Formula  Symmetry  System  Theory  Remark  Result
amorphous HfO2 with 6.7 OH/nm²  -  reaction [C4H9S]* + Hf(NEtMe)4 → NEtMe* + [C4H9S]Hf(NEtMe)3 (Hf(NEtMe)4 = tetrakis(ethylmethylamido)hafnium) at a full inhibitor layer of butanethiol (bound by BuSH + OH* → C4H9S* + H2O; 3.3 per nm²), less one molecule per cell,, 10 Pa gas pressure, 1.19 nm² cell  transition-state theory on r²SCAN+rVV10  not checked against measurements; an unconfirmed saddle; one patch of a glass that a learned potential made; with estimated vibrations  log10(ν / s⁻¹) of the reaction out of the adsorbed state at 250 °C 11.0; log10 of the surface reaction rate constant relative to the adsorbed state, k in s⁻¹, T = 250 °C -3.3
the reaction CH3NH2* → CH3* + NH2* on Si-terminated Mo3Si(110)  -  -  harmonic transition-state theory on optB88-vdW//rev-vdW-DF2  the same calculation in rev-vdW-DF2 missed its lab check on barriers  base-10 logarithm of the forward reaction rate constant in s⁻¹ at 200 °C -7.7; base-10 logarithm of the forward reaction rate constant in s⁻¹ at 300 °C -4.0; base-10 logarithm of the forward reaction rate constant in s⁻¹ at 400 °C -1.3; log10 kb (s⁻¹ per site, unit coverages) at 300 °C -9.8; log10 of the reaction probability per gas-surface collision at 300 °C -10.4
GeSi3  P-4m2  substitutional Re on the Ge site, chemically ordered alloy, elemental reservoirs (Δμi = 0 for all species)  rev-vdW-DF2 with HSE06 band edges  not checked against measurements  midgap formation energy 2.57 eV; most stable charge state with the Fermi level at midgap -1 e
alpha-alumina  R-3c  substitutional Y on the Al site, neutral charge state  HSE06  -  radial distance R of the 3 nearest O atoms from Y 2.05 Å; harmonic yttrium–oxygen stretch constant for the 3 closest oxygen atoms 15.3 eV/Å²; yttrium–oxygen separation for the 4th to 6th closest neighbouring oxygen atoms 2.28 Å; Y–O stretching force constant for the 4th to 6th nearest O atoms 3.8 eV/Å²